SrSnS2 (space group Cm) | HSEsol | calculated energy band gap: 0.81 eV
trigonal ZrPt2S5Se (space group P3m1) | r²SCAN+D3(BJ) | lowest Γ-point phonon frequency excluding acoustic modes (imaginary reported as negative): 27.95 cm-1
tetragonal ordered Ga0.25Al0.75N (space group P-4m2), +2% biaxial strain in the (100) plane | r²SCAN (remark: doubtful: the pseudopotential, basis or grid may have caused an error) | lowest Γ-point phonon frequency excluding acoustic modes (imaginary reported as negative): 182.7 cm-1
tetragonal LiNaAl2S4 (space group I-4) | LDA (remark: doubtful: it includes the strain energy of another functional's geometry) | enthalpy of formation: -1.32 eV atom⁻¹
InAlO3 (space group P63/mmc) | HSE06 | calculated Eg^dir: 4.351 eV
tetragonal ordered Ba2Mg0.5Cd0.5 (space group P4/mmm) | GGA-PBEsol | lowest Γ-point phonon frequency excluding acoustic modes (imaginary reported as negative): 28.77 cm-1
ScZnIn2 (space group P4/mmm) | WC | average volume per atom: 19.8 Å³/atom
orthorhombic Si7C (space group Amm2), -3% biaxial strain in the (010) plane, other dimensions held | GGA-PBEsol | density of states within about 0.2 eV of the Fermi energy: 0.149 states/eV per atom | E_strained − E_unstrained: 22.64 meV/atom | mean in-plane normal stress in the tension-positive convention: -7.246 GPa